Within r²SCAN+rVV10, C₁₀H₁₆CuIN₄Se₂ in C2/c is found to have a main component Vzz of the EFG tensor at I of 22.5 ×10²¹ V/m², a η of the EFG at I of 0.34, an I quadrupolar coupling magnitude of 374 MHz and a maximum iodine nuclear quadrupole resonance (NQR) frequency of 110 MHz.
Y₅Rh₂Pd in I4/mcm was studied in r²SCAN, where its net magnetic moment μ equals 0.1 Bohr magnetons per atom.
Within r²SCAN, Ir₄Zn₂GaGe in P4/mmm is found to have a Re(ε) at 633 nm of 3.1 and an ε″(633 nm) of 17.
Within r²SCAN, ScB₁₂C₂ in Imma is found to have a scandium 3d occupation number per atom of 1.8, a Sc 3d-band center vs. EF (occupied states) of -4.12 eV, a boron 2p occupation number per atom of 2.3, a B 2p-band center vs. EF (occupied states) of -7.15 eV, a carbon 2p occupation number per atom of 3.2 and a C 2p-band center vs. EF (occupied states) of -6.16 eV.
Within r²SCAN, SmGdV₂O₈ in I4̄m2 is found to have a me* in the ab plane of 1.3 m0 and an electron effective mass along the c axis of 0.96 m0.
Within r²SCAN+rVV10, Fr2NaInCl6 in Fm-3m is found to have a ΔE(VB1–VB2) of 0.00 eV.
TaMnNiPt in Pmmm was studied in r²SCAN, where its electronic density of states N(EF) with SO coupling equals 0.30 per eV per atom and its atomisation energy per atom including spin-orbit effects equals 5.55 eV atom⁻¹.
Pd₇SnP₂ in I4/mmm was studied in r²SCAN, where its L* equals 79, its CIELAB a* (+ red, − green) equals -1, its CIE 1976 b* coordinate equals 8 and its C* value in CIELAB color space equals 9.
Within r²SCAN, α-MoSi2 in I4/mmm is found to have a dNN(Si–Si) of 2.58 Å and a shortest Mo–Si bond length of 2.60 Å.
Within r²SCAN, CrNiRh₂ in Pmmm is found to have a Cr 3d partial density of states at the Fermi level per eV per Cr atom of 0.86, a Ni 3d partial density of states at the Fermi level per eV per Ni atom of 1.36 and a Rh 4d partial density of states at the Fermi level per eV per Rh atom of 0.95.
Within r²SCAN+rVV10 shifted to the HSE06 gap, chromium trioxide in Ama2 is found to have a threshold energy for direct absorption of 1 per micrometer of 3.49 eV, a calculated absorption onset energy minus bandgap of 0.08 eV, a threshold energy for direct absorption of 10 per micrometer of 3.74 eV, an absorption coefficient at 589 nm from direct transitions of 0.00 per μm and a η_max of an ideal 0.5 μm thick solar cell (direct transitions only) of 1.3 %.
Y₂RuAl₃ in R3̄m was studied in r²SCAN, where its electronic DOS at the Fermi energy equals 0.64 per eV per atom.